We ran DD-PBE0 on HSE06 geometries on a pair made of substitutional Na on the Zn site and substitutional Cu on the Zn site (NaZn–CuZn) in zincite (zinc oxide) (charge -1, spin 1/2, about Cs symmetry, nucleus: Zn with 4 O at 1.95 to 1.98 Å, 3.25 Å from the atom with the most spin, mean of 2 alike) and found that its quadrupole coupling eQVzz/h of ⁶⁷Zn is 2.52 MHz and its net spin on the atom (in its Voronoi cell) is -0.001 electrons. When a Ga atom (bonded to 4 O; 2.64 Å from the defect) at interstitial H (charge -1; as a hydroxyl; nearest metals Ga at 2.4 Å, Ga at 2.6 Å, Ga at 2.6 Å, Ga at 2.7 Å and Ga at 2.8 Å) in non-crystalline Ga2O3 is calculated with HSE06 on r²SCAN geometries (remark: such values missed their lab check; a learned potential made the glass; metals trap two of the electrons; includes a lasting rearrangement of the glass), the quadrupole coupling C_Q of ⁷¹Ga is -8.5 MHz. When Mn on Sn's site in rutile SnO2 in P42/mnm (charge -1, spin 2, about C2h symmetry, nucleus: Sn with 6 O at 2.01 to 2.09 Å, 3.16 Å from the atom with the most spin, mean of 2 alike) is calculated with PBEsol on HSE06 geometries (remark: the isotropic part lacks core polarization), the isotropic ¹¹⁹Sn hyperfine coupling a is -72.6 MHz and the axial ¹¹⁹Sn hyperfine coupling b (A∥ = a + 2b) is -1.59 MHz. When C2H6* → 2 CH3* on W(110) is calculated with harmonic transition-state theory on optB88-vdW//rev-vdW-DF2 (remark: the same calculation in rev-vdW-DF2 missed its lab check on barriers; only an estimate, as no saddle converged), the log10 of the forward rate constant in s⁻¹ (200 °C) is -0.8, the log10 of the forward rate constant in s⁻¹ (300 °C) is 1.6, the log10 of the forward rate constant in s⁻¹ (400 °C) is 3.3, the log10 of the backward rate constant in s⁻¹ (300 °C, per site at unit coverages) is -4.3 and the log10 of the reaction probability per collision from the gas (300 °C) is -10.1. When a pair made of Cu at an interstitial site and substitutional S on the O site (Cu_{i}–S_{O}) in alpha-quartz silica (charge 0, spin 1/2, about C1 symmetry, nucleus: O with 2 Si at 1.61 to 1.66 Å, 2.86 Å from the atom with the most spin) is calculated with DD-PBE0 on HSE06 geometries (remark: this charge is never the stable one), the isotropic ¹⁷O hyperfine coupling a is -77.6 MHz, the axial ¹⁷O hyperfine coupling b (A∥ = a + 2b) is -17.9 MHz, the quadrupole coupling eQVzz/h of ¹⁷O is -4.43 MHz and the net spin on the atom (in its Voronoi cell) is 0.110 electrons. We ran RPBE//r²SCAN+rVV10 on the reaction O-H* + Ti(NMe2)4 → O-Ti(NMe2)3* + HNMe2 (first ligand exchange) on 2×1-reconstructed silicon (100) surface with each dimer capped by one OH and one H, every OH at the same end along the row (A_cell = 1.18 nm²) (remark: r2SCAN+rVV10 missed its lab check on barriers) and found that its activation barrier (from the adsorbed state) is 0.01 eV, its transition-state energy (relative to the separated reactants) is 0.97 eV, its reverse barrier (from the adsorbed products) is 0.98 eV and its overall barrier (largest rise from any state to a later one, desorption included) is 0.97 eV. When a Zn atom (bonded to 4 O; 3.24 Å from the defect) at an O vacancy with one H 2.1 Å away (charge -1; as H on metal; the missing O was bonded to 2 Ga and 1 Zn; the metals nearest to the vacant site are Ga at 1.4 Å, Ga at 1.4 Å, Zn at 2.1 Å, In at 3.1 Å and Zn at 3.1 Å) in amorphous In-Ga-Zn oxide (In:Ga:Zn = 1:1:2) is calculated with DFT (r2SCAN) (remark: such values missed their lab check; a learned potential made the glass; metals trap two of the electrons, and in HSE06 such forms are almost never as stable as charge +1), the quadrupole coupling C_Q of ⁶⁷Zn is -16.6 MHz and the field-gradient asymmetry η is 0.83. We ran r²SCAN+rVV10 on CH3 on Te's site in free-standing monolayer 2H-MoTe2 (remark: the same atoms are lower as another defect; such values missed their lab check) and found that its transition level above valence band (-1/-2) is 1.77 eV, its transition level below conduction band (-1/-2) is -0.60 eV and its transition level relative to the vacuum level (-1/-2) is -3.30 eV.